DFT results

Within AM05, Ni4CdSc (F-43m) (remark: doubtful: it includes the strain energy of another functional's geometry) is found to have a formation energy from the elements of -0.38 eV/atom.

ZnNa2GeS3Te (Cm) was studied in HSE06 hybrid DFT, where its formation energy from the elements equals -0.78 eV/atom.

GaTlLi2S4 (I-4) (lattice parameters set to Li2TlGaSe4 values) was studied in DFT (PBEsol), where its calculated E_g^dir equals 1.554 eV.

Na2RbH3 (Immm) was studied in DFT (PBEsol), where its static dielectric constant ε_0 equals 9.3.

Within DFT (PBEsol), Ga2InP2As (I-4m2) is found to have a lowest zone-centre optic mode frequency (negative when imaginary) of 69.49 cm^-1.

Ga3Au2Ca (P6/mmm) was studied in HSE06 hybrid DFT, where its calculated band gap E_g equals 0.00 eV.

Within HSE06 hybrid DFT, AlGa5P4As2 (P3m1) (under uniaxial strain of -2% in the [11-20] direction) is found to have a calculated E_g^dir of 1.652 eV, a strain energy per atom of 3.488 meV atom⁻¹ and an axial stress under uniaxial loading (tensile positive) of -2.628 GPa.

Within DFT (PBEsol), AgYGe2S4 (P2/m) is found to have a Hill-averaged shear modulus G_H of 34.65 GPa, a Hill-averaged Young's modulus of 90.26 GPa, a Poisson's ratio from the Hill-averaged bulk and shear moduli of 0.302, a polycrystalline longitudinal sound velocity of 4.994 km/s and a transverse acoustic velocity v_T in polycrystalline form of 2.657 km/s.

NaAgCdPbO4 (I-4) was studied in DFT-LDA, where its volume equals 16.2 Å³/atom.

Within DFT (PBEsol), RuNiCuAl2 (I4mm) is found to have a volume of 12.3 Å³/atom.

Ca2NF (Fd-3m) was studied in HSE06 hybrid DFT (remark: doubtful), where its m_h* (harmonic average over directions) equals 2.711 mₑ.

Within PET-OMat-S (machine-learned potential), AgBaSiGe2 (I4mm) is found to have a Hill-averaged shear modulus G_H of 27.78 GPa, a Hill-averaged Young's modulus of 71.72 GPa, an elastic stiffness constant C11 of 85.02 GPa, an elastic stiffness constant C12 of 47.24 GPa, an elastic stiffness constant C13 of 40.45 GPa and an elastic stiffness constant C33 of 87.83 GPa.